K6NbSbSe8 in #146 | DFT-PBEsol | hole mass (harmonic mean over directions) 1.314 m_e | energy of mixing from K3SbSe4 and K3NbSe4 in the R3c structure -4.170 meV/atom
MgAlInS4 in #74 | DFT (LDA) | hole mass (harmonic mean over directions) 0.806 m_e
ordered W0.5Mo0.5S1.5Se0.5 in #6, freestanding sheet, number of layers: 1 | PBE+D3(BJ) | hole mass (harmonic mean over directions) 0.525 m_e
ZrTiN2O in Cc | DFT-PBE | hole mass (harmonic mean over directions) 1.787 m_e | shear modulus (Hill average) 85.68 GPa | Young's modulus (Hill average) 222.7 GPa | Poisson's ratio (Hill average) 0.300 | longitudinal speed of sound in a polycrystal 7.622 km/s
ordered Mo0.5W0.5Se1.5Te0.5, freestanding sheet | GLLB-SC | hole mass (harmonic mean over directions) 0.528 m_e
CaPbTi2O6 in #25 | DFT-r2SCAN (remark: doubtful) | hole mass (harmonic mean over directions) 1.401 m_e
ordered Cd0.2Mg0.5Zn0.3Te in #6 | DFT (LDA) | hole mass (harmonic mean over directions) 0.298 m_e
monoclinic indium monoselenide, freestanding sheet, number of layers: 1 | DFT (LDA) | hole mass (harmonic mean over directions) 0.634 m_e
ordered HfSi0.5Ge0.5O4 in #8 | DFT-PBE (remark: doubtful) | hole mass (harmonic mean over directions) 2.721 m_e
hexagonal molybdenum ditelluride, freestanding sheet, 2-layer slab | DFT-PBE (remark: doubtful) | hole mass (harmonic mean over directions) 5.869 m_e
gallium(II) sulfide (GaS) in #187, freestanding sheet, 2-layer slab | PBE+D3(BJ) | hole mass (harmonic mean over directions) 3.974 m_e
La2Zr2O7 in Fd-3m | DFT-PBE (remark: doubtful) | hole mass (harmonic mean over directions) 0.811 m_e